Calculated properties

[r2SCAN+rVV10] P-3m1 SnS2(0001) on P-3m1 Hf2N2S(0001), fit 2: work of separation = 0.304 J/m², shortest distance across = 3.16 Å, interface dipole = -0.168 eV
[r2SCAN+rVV10] Ar (110) [Fm-3m]/GaN (110) [F-43m]: work of separation = 0.130 J/m², shortest distance across = 2.89 Å, interface dipole = -0.471 eV
[r2SCAN+rVV10] GeO2 (100) [P42/mnm]/MnO2 (100) [P42/mnm]: work of separation = 3.19 J/m², shortest distance across = 1.90 Å, interface dipole = 0.782 eV
[r2SCAN+rVV10] P42/mnm IrO2(110) on Fm-3m RbI(100) (remark: this method failed a lab check: work of separation): work of separation = 0.809 J/m²
[r2SCAN+rVV10] P21/m V2O5(001) on Pbcm TlF(001): work of separation = 0.238 J/m², shortest distance across = 2.81 Å, interface dipole = 1.36 eV
[r2SCAN+rVV10] Re (0001) in contact with Ti-terminated 211 MAX-structured Ti2SC (0001): work of separation = 4.93 J/m², work of adhesion (at most twice the metal's surface energy) = 4.93 J/m², contact angle = 57.5 degrees, spacing = 2.32 Å
[r2SCAN+rVV10] TiN (100) [Fm-3m]/Lu2SiO5 (20-1) [C2/c] (remark: this method failed a lab check: work of separation): work of separation = 1.28 J/m²
[r2SCAN+rVV10] BaS (100) [Fm-3m]/FeSi (100) [P213]: work of separation = 1.65 J/m², shortest distance across = 2.29 Å, interface dipole = -1.71 eV